When GdBaO<sub>3</sub> [Imma, orthorhombic] is calculated with r2SCAN, the site moments (Gd) is 6.64 μB.
When Hf6Co5Pt [Cmmm] is calculated with r2SCAN, the site moments (Pt) is 0.15 μB.